BaInGa3 [I4mm, #107]; r²SCAN; magnetization M 0.00 μ_B/atom
Sb3S4Cl [P21, #4]; r²SCAN+rVV10; magnetization M 0.00 μ_B/atom
cubic perovskite KZnF3; r²SCAN+rVV10; magnetization M 0.00 μ_B/atom
Ca5TlGe2 [I4/mcm, #140]; PBE; magnetization M 0.00 μ_B/atom